Computed values

formula & space group & system & method & remark & result & experiment \\
\hline
PtNiCu6 & No. 123 & Ga at the Ni position, sublattice concentration 1/4 & r²SCAN & - & average DOS within approximately ±0.4 eV of the Fermi level 0.359 states/eV per atom & - \\
HfTi3C3N & No. 160 & - & GGA-PBE & - & average DOS within approximately ±0.4 eV of the Fermi level 0.185 states/eV per atom & - \\
Si3P4 & No. 220 & neutral P on the Si site, supercell size: 28 atoms & GGA-PBE & - & average DOS within approximately ±0.4 eV of the Fermi level 0.230 states/eV per atom & - \\
NiCuO4 & No. 74 & - & r²SCAN & doubtful & average DOS within approximately ±0.4 eV of the Fermi level 0.350 states/eV per atom; spin polarisation of the electronic states near the Fermi level 80.20 % & - \\
Sr2ZrRuO6 & I4/m & - & LDA & - & average DOS within approximately ±0.4 eV of the Fermi level 0.324 states/eV per atom; spin polarisation of the electronic states near the Fermi level -53.85 %; maximum spin magnetic moment on a single atom 1.240 μ_B & - \\
Mo3ReS8 & No. 25 & Cl at the S position (site 4 of 4), Cl doping level: 12.5% & PBE+D3(BJ) & doubtful: the average over energy may be far from the value at the Fermi level itself, and can even change the other way & average DOS within approximately ±0.4 eV of the Fermi level 0.440 states/eV per atom & - \\
In2GaTe3 & No. 164 & Sn at the Ga position, sublattice concentration 1/4 & GGA-PBE & - & average DOS within approximately ±0.4 eV of the Fermi level 0.465 states/eV per atom & - \\
Sr2TiNbO6 & No. 87 & - & GGA-PBEsol & - & average DOS within approximately ±0.4 eV of the Fermi level 0.209 states/eV per atom & - \\
Hf2SSeTe2 & P3m1 & P substituting for S, 1 in 4 & optB88-vdW & - & average DOS within approximately ±0.4 eV of the Fermi level 0.200 states/eV per atom & - \\
Ti2AlC MAX phase & No. 194 & Ga at the Al position, sublattice concentration 1/8 & r²SCAN & - & average DOS within approximately ±0.4 eV of the Fermi level 0.362 states/eV per atom & - \\
Pt6SiGe2 & No. 174 & - & LDA & - & average DOS within approximately ±0.4 eV of the Fermi level 0.232 states/eV per atom & - \\
nickel monoboride & No. 62 & - & GGA-PBE & - & average DOS within approximately ±0.4 eV of the Fermi level 0.408 states/eV per atom & - \\
TiWC2 & No. 166 & Cl at the C position, sublattice concentration 1/26 & RPBE & - & average DOS within approximately ±0.4 eV of the Fermi level 0.315 states/eV per atom & - \\
Ta2Se & P4/nmm & Nb substituting for Ta (8-fold site), 1 in 16 & PBE+D3(BJ) & - & average DOS within approximately ±0.4 eV of the Fermi level 0.533 states/eV per atom & - \\
rock salt niobium monocarbide & No. 225 & Sn at the Nb position, Sn doping level: 25% & LDA & - & average DOS within approximately ±0.4 eV of the Fermi level 0.413 states/eV per atom & - \\
Ti2CuAl & No. 47 & - & GGA-PBEsol & - & average DOS within approximately ±0.4 eV of the Fermi level 0.948 states/eV per atom & - \\
TiTaCN & No. 160 & - & r²SCAN & - & average DOS within approximately ±0.4 eV of the Fermi level 0.316 states/eV per atom & - \\
Mo4Se3Te5 & Pm & P substituting for Te (site 2 of 5), 10% P & r²SCAN+rVV10 & - & average DOS within approximately ±0.4 eV of the Fermi level 0.313 states/eV per atom & - \\
Ta4Zn5 & No. 139 & Ag at the Zn position (12-fold site), Ag doping level: 6.67% & GGA-PBE & - & average DOS within approximately ±0.4 eV of the Fermi level 0.510 states/eV per atom & - \\
delta-MoN & P63mc & - & LDA & - & average DOS within approximately ±0.4 eV of the Fermi level 0.401 states/eV per atom & - \\
RuRh & No. 166 & - & TPSS & - & average DOS within approximately ±0.4 eV of the Fermi level 1.138 states/eV per atom & - \\
Heusler Co2MnGa & - & - & GGA-PBEsol & - & average DOS within approximately ±0.4 eV of the Fermi level 0.674 states/eV per atom; spin polarisation of the electronic states near the Fermi level 54.24 %; maximum spin magnetic moment on a single atom 2.739 μ_B & ordered moment 3 μB (L21, for Mn) \\
Li2GaPTe & No. 123 & Si at the Ga position, Si doping level: 25% & r²SCAN+D3(BJ) & doubtful & average DOS within approximately ±0.4 eV of the Fermi level 0.268 states/eV per atom & - \\
VSiC2 & P3m1 & In substituting for Si (site 2 of 2), 1 in 8 & r²SCAN & doubtful: the average over energy may be far from the value at the Fermi level itself, and can even change the other way & average DOS within approximately ±0.4 eV of the Fermi level 0.368 states/eV per atom & - \\
MoNiCuAl & Pmmm & - & PW91 & - & average DOS within approximately ±0.4 eV of the Fermi level 0.954 states/eV per atom & - \\
zirconium carbosulfide MAX phase & No. 194 & N at the C position, sublattice concentration 1/8 & GGA-PBEsol & - & average DOS within approximately ±0.4 eV of the Fermi level 0.237 states/eV per atom & - \\
CoNi3Si8 & No. 47 & - & GGA-PBE & - & average DOS within approximately ±0.4 eV of the Fermi level 0.210 states/eV per atom & - \\
hcp silver & No. 194 & - & r²SCAN+rVV10 & doubtful: the k-mesh, or the interpolation on it, may be too coarse & average DOS within approximately ±0.4 eV of the Fermi level 0.269 states/eV per atom & - \\
Ti4Ta2NbVSi8 & No. 65 & - & PW91 & - & average DOS within approximately ±0.4 eV of the Fermi level 0.559 states/eV per atom & - \\
Si4GeC3 & No. 215 & - & GGA-PBE & doubtful & average DOS within approximately ±0.4 eV of the Fermi level 0.132 states/eV per atom & - \\
TiNbCN & P-6m2 & Mn substituting for Ti (next to 5 N), 16.7% Mn & GGA-PBEsol & - & average DOS within approximately ±0.4 eV of the Fermi level 0.470 states/eV per atom; spin polarisation of the electronic states near the Fermi level -7.94 %; maximum spin magnetic moment on a single atom 2.408 μ_B & - \\
GePb2 & No. 119 & neutral Ge vacancy defect, supercell size: 30 atoms & optB88-vdW & - & average DOS within approximately ±0.4 eV of the Fermi level 0.405 states/eV per atom & - \\